Calculated properties

## ZnAlPS [R3m]
r2SCAN results
per cent change in a-axis length for a unit-cell volume change of 1 per cent: 0.34
axial strain εc (%) at a volume strain of 1%: 0.32

## cubic Ca6SnO8 (calcium tin oxide) [Fm-3m], CB electrons
HSE06 + spin-orbit coupling results
S at carrier concentration 1e+18 cm⁻³ and T = 900 K: -522 uV/K
S at carrier concentration 1e+19 cm⁻³ and T = 900 K: -326 uV/K
S at carrier concentration 1e+20 cm⁻³ and T = 900 K: -146 uV/K

## monoclinic CaLaF5 (calcium lanthanum fluoride) [C2/c]
HSE06 results
electronic part of the relative permittivity (εel): 2.36
refraction index: 1.54
birefringence magnitude: 0.035
normal-incidence reflectance below the band gap: 0.045
electronic polarizability αe: 7.37 Å³ per formula unit

## monoclinic RbLaW2O8 (rubidium lanthanum tungsten oxide) [C2/m]
r2SCAN results
αh: 6.50
average ħω_LO: 55 meV

## CsMo3S3 [P63/m], electrons
HSE06 + spin-orbit coupling results
S at carrier concentration 1e+18 cm⁻³ and T = 900 K: -2 uV/K
S at carrier concentration 1e+19 cm⁻³ and T = 900 K: -2 uV/K
S at carrier concentration 1e+20 cm⁻³ and T = 900 K: 0 uV/K

## La2CoPtO6 [P21/c], at 600 K
r2SCAN+U results
phonon thermal conductivity (κph): 2.5 W/mK
phonon thermal conductivity of the isotopically pure crystal: 2.5 W/mK
lattice thermal conductivity including grain-boundary scattering (100 nm grains): 2.1 W/mK
lattice thermal diffusivity αL: 0.80 mm²/s
constant-volume heat capacity: 3.10 MJ/(m³ K)
mode-heat-capacity-weighted average anharmonic linewidth as a percentage of frequency: 5.3

## orthorhombic CaO3Zr
r2SCAN results
Frohlich mass (hole): 1.7 m_0
electron Fröhlich mass: 0.94 m_0

## Al2O4Zn spinel [Fd-3m]
r2SCAN results
average static dielectric constant: 8.6
average polar phonon energy: 93 meV
⟨ħω_ph⟩: 56 meV
experimental value: static permittivity 8.5 (ceramic, at 12.3 GHz)